DFT results

amorphous InGaZnO4 (cooled at 270 K/ps), Ga atom (bonded to 4 O at 1.80 to 1.92 Å), defect-free, quenched sample 5; DFT (r2SCAN) (remark: such values missed their lab check; a learned potential made the glass; the sign means little, as η is near 1); ⁷¹Ga NMR quadrupolar coupling parameter C_Q: -15.8 MHz; η (EFG): 0.98